DFT results

We ran rev-vdW-DF2 on SnGe3Se3Te in Pm (+1.5% uniaxial strain along [010]) and found that its directionally averaged hole effective mass (harmonic mean) is 0.302 m0, its strain energy is 0.809 meV/atom and its applied uniaxial stress (σ > 0 for tension) is 0.675 GPa. When Ti$_4$CN$_3$ in Pmmm is calculated with GFN1-xTB (tight binding), the volume per atom is 9 Å3/atom. We ran PBE+U on Bi$_3$Cr$_2$MnO$_9$ in Cmc2$_1$ and found that its volume per atom is 14 Å3/atom. We ran PBEsol on K$_2$TaNbO$_6$ in R3m and found that its ρ is 5.841 g cm⁻³, its average nearest-neighbor distance is 2.109 Å, its a-axis lattice constant is 5.646 Å, its unit-cell edge length c is 13.84 Å and its average K-site bond length (6 nearest neighbors) is 2.801 Å. We ran MACE-MPA-0 (machine-learned potential) on Cd$_2$STe in P3m1 (remark: without LO-TO splitting) and found that its maximum zone-center phonon frequency (no LO-TO splitting) is 227 1/cm. We ran PET-OMat-S (machine-learned potential) on NiSc$_2$O$_4$ in I4/mmm and found that its minimum optical phonon frequency ω$_{min}$ at the Γ point (imaginary modes negative) is -203.9 1/cm. We ran MACE-MPA-0+D3(BJ) (machine-learned potential) on MnZn4S5 in P3m1 (-2.4% biaxial strain in the (11-20) plane, other dimensions held) and found that its strain energy is 12.67 meV/atom and its ⟨σ$_∥$⟩ (tension positive) is -4.519 GPa. When a sheet of GeP (+1% biaxial strain in its plane) is calculated with LDA, the CBM effective mass is 0.25 m0.